DFT results

MgCd2ZnTe4 (102) [I-4, tetragonal] by r2SCAN+rVV10 -> E_surf 0.41 J/m²
Na5IO6 [C2/m, monoclinic] by diffusion Monte Carlo on cohesion (with LDA's fixed nodes) -> E_coh (DMC) 3.37 eV/atom
Ca2SF2 (0001) [P-3m1, trigonal] by r²SCAN -> E_surf 0.52 J/m²
Pb2TeO5 (110) [C2/c, monoclinic] by r2SCAN+rVV10 -> E_surf 0.63 J/m²
Mg3Rh4Pb [R-3m] by r²SCAN -> rigidity modulus 72 GPa, Young's modulus (Y) 185 GPa
LiSi2O4(OH) [C2/m, monoclinic] by r²SCAN -> ΔHf -2.52 eV/atom
LiV3O3F7 [P1] by the RPA on the spins' coupling (on r2SCAN+U's orbitals) (remark: too small to rank the orders) -> RPA energy difference ΔE = E(AFM) − E(FM) -5 meV per magnetic atom
MnIr4 [I4/m, tetragonal], double counting: following, kelvin: 600 by r2SCAN+DMFT at 600 K -> DMFT magnetic-ion character of the band-edge states (lesser of the two edge values, 0 if there is no gap or a broad band defines it) 0.00 %
Th4BS3 [Cmmm, orthorhombic] by r²SCAN -> average volume per atom 23.4 A^3/atom
orthorhombic yttrium nickelate perovskite, double counting: following, bands: r2scan, kelvin: 600 by r2SCAN+DMFT at 600 K -> DMFT magnetic-ion character of the band-edge states (lesser of the two edge values, 0 if there is no gap or a broad band defines it) 9 %
Ni2Sb3 [R-3c, rhombohedral] by r²SCAN -> ΔHf -0.18 eV/atom
ZrCoGe2 [P4/nmm, tetragonal] by r²SCAN -> ρ 7.59 g/cc, decomposition energy ΔEd (compound minus competing phases) 23 meV/atom, cohesive energy Ec 5.05 eV/atom, density of states at the Fermi energy 0.43 per eV per atom